First-principles data

Bi₂Fe₂O₇ [Fd3̄m] by r2SCAN+U → ωp 1.82 eV, root-mean-square Fermi velocity 2.25 ×10⁵ m/s, product of resistivity and mean free path 40.5 ×10⁻¹⁶ Ω m², transport spin polarisation 100 %